Simulation summary

| Crystal | Case | Functional | Remark | Lower bound on the base-10 logarithm of the uptake rate on Cu(110) relative to SiOCH at 150 °C | Upper bound on log10 of the uptake-rate ratio, Cu(110) to SiOCH, at 150 °C |
|---|---|---|---|---|---|
| bare Cu(110) against SiOCH (modelled by methylated amorphous SiO2 with 2.8 Si-CH3 and 1.4 OH per nm²) | initial uptake of bis(ethylcyclopentadienyl)ruthenium with no inhibitor, precursor supplied at 10 Pa | transition-state theory on r²SCAN+rVV10 (no better than guessing on published processes) | this method missed its lab check on sticking probabilities; first steps on ideal surfaces, not a film's selectivity; one patch of a glass that a learned potential made; the limits are for a further step that takes 1 s or no time; the slab may have a lower form; this approach missed its lab check on selectivity; uptake on Cu(110) may be too high; uptake on SiOCH may be too high | 18.8 | 22.8 |